Computed values

We ran r2SCAN on Mg migration by the interstitial mechanism in V2N (space group P-31m) and found that its Bader charge of Mg (in the lowest state) is 1.64 e, its magnetic moment of Mg (in the lowest state) is 0 μB, its relaxation volume (in the lowest state) is 16.3 Å³ and its shortest Mg-N distance (in the lowest state) is 2.06 Å.

We ran r2SCAN on the Mg interstitial in zirconium disilicide (space group Cmcm, No. 63) and found that its Bader charge of Mg is 1.55 e, its magnetic moment of Mg is 0 μB, its relaxation volume is 22.1 Å³, its shortest Mg-Si distance is 2.36 Å and its shortest Mg-Zr distance is 2.90 Å.

We ran r2SCAN on Mg incorporated on the Ta sublattice in Ta4N5 (tantalum nitride) (space group I4/m, No. 87) and found that its Bader charge of Mg is 1.73 e, its magnetic moment of Mg is 0 μB, its relaxation volume is -0.3 Å³ and its shortest Mg-N distance is 2.12 Å.